{"formula": "(0001) face of beta-Si3N4 bearing 6.0 NH2 and 6.0 NH species per square nanometre", "case": "N atom (in F4H2NW; bonded to 2 H and W) of the adsorbed product of the step N-WF5* + NH3 → N-WF4(NH2)* + HF (earlier: WF6 binds at N-H and loses F as HF), adsorption density 0.67 nm⁻²", "xc": "r2SCAN ΔSCF on r2SCAN+rVV10 geometries", "remark": "its lab check passed, but had no case like this; the product may have lower forms", "core-level N 1s binding energy (from the vacuum level of the adsorbate-free surface, calibrated to one measured line) [eV]": 402.07, "core-level N 1s binding-energy shift (relative to the substrate's own line) [eV]": 1.65, "initial-state part of the N 1s shift (relative to the substrate's own line) [eV]": 1.08, "final-state (screening) part of the N 1s shift (relative to the substrate's own line) [eV]": 0.57}
{"formula": "reaction Ru(PF3)5(g) + 15/2 CH3OH(g) → Ru(s) + 15/2 CO(g) + 5 PH3(g) + 15 HF(g)", "xc": "rev-vdW-DF2", "remark": "this method missed its lab check, putting depositions too far uphill", "electronic reaction energy [eV]": 21.14, "reaction free energy with each gas at 1 bar (200 °C) [eV]": 5.52, "reaction free energy with each gas at 1 bar (300 °C) [eV]": 2.76, "reaction free energy with each gas at 1 bar (400 °C) [eV]": 0.00}
{"formula": "bulk antipolar orthorhombic (Pbca) Hf0.5Zr0.5O2", "xc": "r2SCAN+rVV10", "remark": "not checked against measurements", "volume per cation [Å³]": 33.23, "energy relative to the bulk monoclinic (P21/c) phase [meV per cation]": 21.6}
{"formula": "aqueous conversion of [Zn(C2HO4)(H2O)4]⁺ (octahedral, singlet, ligand bound by 2 carboxyl O, protonated at carboxyl O) to [Zn(C2HO4)(H2O)5]⁺ (octahedral, singlet, ligand bound by 1 carboxyl O, protonated at carboxyl O)", "case": "balanced by liquid water; ligand, in any protonation state: oxalate", "xc": "LC-ωPBE-D3(BJ)/SMD//B3LYP-D4 with no outer waters", "remark": "not checked against measurements", "standard Gibbs energy change at 25 °C [kJ/mol]": 10.7}